First-principles data

amorphous In-Ga-Zn-O (In:Ga:Zn = 3:2:1), Ga atom (bonded to 5 O; to 6 O without the defect; 2.06 Å from the defect) at an O vacancy (charge 0; the missing O was bonded to 3 In and 1 Ga; nearest metals In at 1.4 Å, Ga at 2.1 Å, In at 2.3 Å, In at 2.6 Å and Zn at 3.3 Å) / HSE06 on r2SCAN geometries (remark: such values missed their lab check; a learned potential made the glass; it may ionize in a larger cell) / ⁷¹Ga quadrupole coupling constant (C_Q): 9.6 MHz
amorphous In-Ga-Zn-O (In:Ga:Zn = 1:3:2), Ga atom (bonded to 4 O; 3.88 Å from the defect) at interstitial H (charge -1; as a hydroxyl; nearest metals Zn at 2.2 Å, Ga at 2.5 Å, Ga at 2.7 Å, In at 2.8 Å and Ga at 3.0 Å) / HSE06 on r2SCAN geometries (remark: such values missed their lab check; a learned potential made the glass; it may ionize in a larger cell; metals trap two of the electrons, and in HSE06 such forms are almost never as stable as charge +1; includes a lasting rearrangement of the glass) / ⁷¹Ga quadrupole coupling constant (C_Q): -15.8 MHz
underdense amorphous InGaZnO4 of density 5.53 g/cm³, Ga atom (bonded to 5 O; 2.63 Å from the defect) at interstitial H (charge +1; as a hydroxyl; nearest metals In at 2.6 Å, Ga at 2.6 Å, In at 3.0 Å, Ga at 3.0 Å and Zn at 3.5 Å) / r2SCAN (remark: such values missed their lab check; a learned potential made the glass; includes a lasting rearrangement of the glass) / ⁷¹Ga quadrupole coupling constant (C_Q): -17.9 MHz / EFG tensor asymmetry: 0.59
amorphous In-Ga-Zn-O (In:Ga:Zn = 1:4:1), Ga atom (bonded to 5 O; 2.38 Å from the defect) at interstitial H (charge -1; as a hydroxyl; nearest metals Ga at 2.4 Å, Ga at 2.4 Å, Ga at 2.4 Å, Ga at 2.5 Å and Ga at 2.8 Å) / r2SCAN (remark: such values missed their lab check; a learned potential made the glass; it may ionize in a larger cell; metals trap two of the electrons, and in HSE06 such forms are almost never as stable as charge +1) / ⁷¹Ga quadrupole coupling constant (C_Q): 20.8 MHz / EFG tensor asymmetry: 0.28